Computed values

Compound, Method, Remark, Dielectric constant κ (static)
88.9ZrO2–7.2Y2O3–3.9Al2O3 glass (mol%), DFT-r2SCAN, a learned potential made the glass, 21.8
93.6HfO2–6.4Nb2O5 glass (mol%), DFT-r2SCAN, a learned potential made the glass, 21.7
Si0.92La0.08O0.518N0.962 glass, DFT-r2SCAN, a learned potential made the glass, 8.85
70.9Al2O3–10.9La2O3–18.2SrO glass (mol%), DFT-r2SCAN, a learned potential made the glass, 11.0
37.2Al2O3–54SiO2–8.8P2O5 glass (mol%), DFT-r2SCAN, a learned potential made the glass, 5.83
88.9SnO2–11.1Ga2O3 glass (mol%), DFT-r2SCAN, a learned potential made the glass, 14.2
amorphous Ta72Hf18Al10 oxide, DFT-r2SCAN, a learned potential made the glass, 15.4
35.1ZrO2–17Ta2O5–24.6TiO2–23.4HfO2 glass (mol%), DFT-r2SCAN, a learned potential made the glass, 20.8